DFT results

(001) Br₂NbSe₂ surface (space group P1̄, triclinic)
functional: r2SCAN+rVV10
E_vac − E_CBM (semilocal DFT): 4.19 eV
VBM depth below vacuum (semi-local functional): 5.37 eV

(001) Ag₂S₂Sr surface (space group I4₁/amd, tetragonal)
functional: r2SCAN+rVV10
E_vac − E_CBM (semilocal DFT): 2.48 eV
VBM depth below vacuum (semi-local functional): 4.86 eV

(001) anti-K2NiF4-type Bi₂Ca₄O surface
functional: r2SCAN+rVV10
E_vac − E_CBM (semilocal DFT): 2.77 eV
VBM depth below vacuum (semi-local functional): 3.92 eV

(112̄0) Ir₂Sb₂ThZr surface (space group R3m, rhombohedral)
functional: r2SCAN+rVV10
E_vac − E_CBM (semilocal DFT): 3.11 eV
VBM depth below vacuum (semi-local functional): 3.98 eV

RbInO (space group C2/m), (31-1) surface
functional: r2SCAN+rVV10
E_vac − E_CBM (semilocal DFT): 1.90 eV
VBM depth below vacuum (semi-local functional): 2.80 eV

HgNbO3 (space group P-1), (01-1) surface
functional: r2SCAN+rVV10
E_vac − E_CBM (semilocal DFT): 5.33 eV
VBM depth below vacuum (semi-local functional): 8.00 eV